DFT results

Sr3ScCrO6 [R-3c, #167], Cl substituting for O, 1/24 substitution by HSE06 hybrid DFT (remark: not the ground state) => calculated widest gap near the Fermi level 1.540 eV, calculated gap between filled and empty levels 1.458 eV, net spin moment of the cell 11 μB, largest spin moment on one atom 2.554 μB
ordered Sn0.2Ge0.6Si0.2 [Cm, #8], neutral Ge monovacancy (next to 3 Si and 1 Sn), supercell size: 30 atoms by r²SCAN+SOC => density of states within about 0.4 eV of the Fermi level 0.203 states/eV per atom
Co3Pd, thin film exposing the (0001) face, approx. thickness 8 Å, Cu instead of the outermost Pd by HSE06 hybrid DFT => net magnetic moment 1.53 μB/atom
Sc2LiGa2 [P4/mbm] by PET-OMAD-S (machine-learned potential) => volume 18.7 Å³/atom
Si4CGe3 [Pmm2, #25], Bi substituting for Si (site 8 of 8), 6.25% Bi substitution by r²SCAN+SOC => density of states within about 0.4 eV of the Fermi level 0.092 states/eV per atom
SrPtAgGa2(100) slab [P4/nmm, #129], 6.6 Å thin film by DFT (PBEsol) => work function 3.74 eV
SrBiVO5 [P-1, #2], neutral O monovacancy (site 4 of 5), vs. pure elements, 32 atoms/cell by HSE06 hybrid DFT => formation energy 4.40 eV
La4FeNiO8 [C2/m, #12] by r2SCAN meta-GGA => calculated band gap 0.00 eV